Computed values

* bare α-Al2O3(0001), surface Al atom (bonded to 3 O, and to O of the adsorbate; 0.4 Å above the adsorbate-free surface's top heavy atom) beside reacted acetylacetone (enol) (split into C5H7O2 (on Al) and H (on O)), coverage 0.73 per nm²: PBEsol ΔSCF on r2SCAN+rVV10 geometries (remark: other products may be lower) Al 2p3/2 core-level shift with respect to the substrate line 0.01 eV